| crystal | space group | case | functional | result | experiment |
|---|---|---|---|---|---|
| chalcopyrite BeSnAs<sub>2</sub> | - | +1% [110] uniaxial strain | DFT (r2SCAN) | lowest q = 0 optical phonon frequency ν<sub>opt</sub> (minus sign if imaginary) 84.10 cm⁻¹ | - |
| BaTeSe | Fmmm | - | PET-OMat-S (machine-learned potential) | lowest q = 0 optical phonon frequency ν<sub>opt</sub> (minus sign if imaginary) -31.47 cm⁻¹ | - |
| TiO<sub>2</sub> | Fd-3m | - | DFT (PBE) | lowest q = 0 optical phonon frequency ν<sub>opt</sub> (minus sign if imaginary) 30.09 cm⁻¹; mean high-frequency relative permittivity 3.224; direction-averaged n(0) 1.796; n<sub>e</sub> − n<sub>o</sub> 0.000 | TiO2 (anatase, I41/amd): refractive index = 2.55 (in air); TiO2 (rutile, P42/mnm): electronic permittivity = 7.37 (weighted mean over directions), size of the birefringence = 0.279 (single crystal, at 650 nm) |
| In<sub>2</sub>YAlN<sub>4</sub> | P3m1 | - | SevenNet-0 (machine-learned potential) | lowest q = 0 optical phonon frequency ν<sub>opt</sub> (minus sign if imaginary) 56.58 cm⁻¹ | - |
| InGa<sub>3</sub>TeSe<sub>3</sub> | P3m1 | - | PBE+D3(BJ) | lowest q = 0 optical phonon frequency ν<sub>opt</sub> (minus sign if imaginary) 18.01 cm⁻¹ | - |
| Sr2SbCl | P4/mmm | - | SevenNet-l3i5 (machine-learned potential) | lowest q = 0 optical phonon frequency ν<sub>opt</sub> (minus sign if imaginary) 17.21 cm⁻¹ | - |
| CsRbGe<sub>2</sub>I<sub>6</sub> | Pm | - | DFT (PBEsol) | lowest q = 0 optical phonon frequency ν<sub>opt</sub> (minus sign if imaginary) 21.47 cm⁻¹ | - |
| wurtzite ZnTe | - | - | DFT (PBE) | lowest q = 0 optical phonon frequency ν<sub>opt</sub> (minus sign if imaginary) 43.04 cm⁻¹ | - |
| ordered Ta<sub>0.5</sub>Nb<sub>0.5</sub>As | Imm2 | +1% (001) biaxial strain | DFT (PBEsol) | lowest q = 0 optical phonon frequency ν<sub>opt</sub> (minus sign if imaginary) 131.6 cm⁻¹ | - |
| AgInSn | P3m1 | - | SevenNet-l3i5 (machine-learned potential) | lowest q = 0 optical phonon frequency ν<sub>opt</sub> (minus sign if imaginary) 39.13 cm⁻¹ | - |
| GeSb<sub>2</sub>S<sub>4</sub> | I-4m2 | - | PET-OMAD-S (machine-learned potential) | lowest q = 0 optical phonon frequency ν<sub>opt</sub> (minus sign if imaginary) -146.1 cm⁻¹ | - |
| MgSnN<sub>2</sub> | P3m1 | using the MgGeN<sub>2</sub> cell parameters | vdW-DF-C09 | lowest q = 0 optical phonon frequency ν<sub>opt</sub> (minus sign if imaginary) 82.30 cm⁻¹ | - |
| SrCdZnAs<sub>2</sub> | P3m1 | +3% (0001) biaxial strain | r²SCAN+D4 | lowest q = 0 optical phonon frequency ν<sub>opt</sub> (minus sign if imaginary) 62.92 cm⁻¹ | - |
| HgPdO<sub>2</sub> | Pmna | - | DFT (PBE) | lowest q = 0 optical phonon frequency ν<sub>opt</sub> (minus sign if imaginary) -93.08 cm⁻¹ | - |
| ordered InSb<sub>0.25</sub>As<sub>0.75</sub> | P-43m | +1% (001) biaxial strain | DFT (PBEsol) | lowest q = 0 optical phonon frequency ν<sub>opt</sub> (minus sign if imaginary) 45.07 cm⁻¹ | - |
| TiW | Pm-3m | -2.4% [111] uniaxial strain | EAM (force field) | lowest q = 0 optical phonon frequency ν<sub>opt</sub> (minus sign if imaginary) 244.9 cm⁻¹ | - |
| WMoSTe<sub>3</sub> | P3m1 | +1% (0001) biaxial strain | rev-vdW-DF2 | lowest q = 0 optical phonon frequency ν<sub>opt</sub> (minus sign if imaginary) 25.46 cm⁻¹ | - |
| PbZrO<sub>3</sub> | Amm2 | - | MACE-MPA-0 (machine-learned potential) | lowest q = 0 optical phonon frequency ν<sub>opt</sub> (minus sign if imaginary) -70.30 cm⁻¹ | - |
| ZrTiWN<sub>3</sub> | P3m1 | - | PET-OMat-S (machine-learned potential) | lowest q = 0 optical phonon frequency ν<sub>opt</sub> (minus sign if imaginary) 106.2 cm⁻¹ | - |
| Sr3HfSnO7 | I4mm | - | SevenNet-l3i5 (machine-learned potential) | lowest q = 0 optical phonon frequency ν<sub>opt</sub> (minus sign if imaginary) 47.60 cm⁻¹ | - |
| ordered CsCl<sub>0.5</sub>Br<sub>0.5</sub> | R-3m | - | DFT (PBE) | lowest q = 0 optical phonon frequency ν<sub>opt</sub> (minus sign if imaginary) 43.58 cm⁻¹ | - |
| wurtzite AlP | P6<sub>3</sub>mc | under 2 GPa pressure | DFT (PBEsol) | lowest q = 0 optical phonon frequency ν<sub>opt</sub> (minus sign if imaginary) 93.64 cm⁻¹; mean high-frequency relative permittivity 8.396; direction-averaged n(0) 2.898; n<sub>e</sub> − n<sub>o</sub> 0.065 | AlP (F-43m) at ambient pressure: refractive index = 3.027; AlP (cubic, F-43m) at ambient pressure: electronic permittivity = 7.4 |
| ordered Ta<sub>0.5</sub>Nb<sub>0.5</sub>P | Imm2 | - | PET-OMAD-S (machine-learned potential) | lowest q = 0 optical phonon frequency ν<sub>opt</sub> (minus sign if imaginary) 146.2 cm⁻¹ | - |
| Ba2TiO4 | I4/mmm | on the lattice of Sr2TiO4 | DFT (PBEsol) | lowest q = 0 optical phonon frequency ν<sub>opt</sub> (minus sign if imaginary) 123.8 cm⁻¹; mean high-frequency relative permittivity 5.443 | - |
| ordered Zr<sub>0.5</sub>Ti<sub>0.5</sub>N | P4/mmm | +1.5% [001] uniaxial strain | DFT (PBE) | lowest q = 0 optical phonon frequency ν<sub>opt</sub> (minus sign if imaginary) 214.3 cm⁻¹ | - |
| Sn<sub>3</sub>N<sub>4</sub> | I-43d | - | SevenNet-0+D3(BJ) (machine-learned potential) | lowest q = 0 optical phonon frequency ν<sub>opt</sub> (minus sign if imaginary) 72.48 cm⁻¹ | - |
| Pb<sub>2</sub>HfSnO<sub>6</sub> | Pmm2 | - | DFT (PBEsol) | lowest q = 0 optical phonon frequency ν<sub>opt</sub> (minus sign if imaginary) -67.23 cm⁻¹ | - |
| tetragonal TlSe | I4/mcm | - | PET-OMAD-S (machine-learned potential) | lowest q = 0 optical phonon frequency ν<sub>opt</sub> (minus sign if imaginary) 17.29 cm⁻¹ | - |
| Li<sub>3</sub>TaSe<sub>2</sub>Te<sub>2</sub> | Cmm2 | - | PET-OMat-S (machine-learned potential) | lowest q = 0 optical phonon frequency ν<sub>opt</sub> (minus sign if imaginary) 37.55 cm⁻¹ | - |
| Ga4TeSe2S | P3m1 | - | SevenNet-l3i5+D3(BJ) (machine-learned potential) | lowest q = 0 optical phonon frequency ν<sub>opt</sub> (minus sign if imaginary) 14.66 cm⁻¹ | - |
| Ga<sub>5</sub>AlN<sub>5</sub>P | Cm | - | SevenNet-l3i5 (machine-learned potential) | lowest q = 0 optical phonon frequency ν<sub>opt</sub> (minus sign if imaginary) 89.24 cm⁻¹ | - |
| ordered AlP<sub>0.5</sub>As<sub>0.5</sub> | C2 | - | GFN1-xTB (tight binding) | lowest q = 0 optical phonon frequency ν<sub>opt</sub> (minus sign if imaginary) 71.87 cm⁻¹ | - |